DFT results

Within PBEsol+D3(BJ), Sb substituting for Zn (Sb<sub>Zn</sub>) (next to 4 S) in Zn<sub>3</sub>S<sub>2</sub>Se in P31m (5.56% Sb doping) is found to have a computed max. energy gap near E<sub>F</sub> of 1.451 eV and a computed E<sub>LUMO</sub> − E<sub>HOMO</sub> of 0.000 eV. Within r2SCAN, Mo substituting for Ni (Mo<sub>Ni</sub>) in PdNiGe in P4/nmm (site fraction 1/8) is found to have a substitution energy E<sub>sub</sub> of 2.35 eV. Within rMS-RPBEl, Zn<sub>2</sub>Sn<sub>2</sub>P<sub>2</sub>BiSb in P1 is found to have a volume per atom of 27.8 Å³/atom. Within r2SCAN+SOC, the (311) surface plane of L12 AuCu<sub>3</sub> in Pm-3m (6.7-Å-thick slab) is found to have a vacuum work function of 4.56 eV.